According to r²SCAN+rVV10, Br1 Ca2 Sb1 in #166 has an elastic shear modulus of 17 GPa and a Young's modulus E of 42 GPa. According to r²SCAN+rVV10, vacancy-ordered double perovskite Rb2HfCl6 in Fm-3m has an elastic shear modulus of 10 GPa and a Young's modulus E of 25 GPa.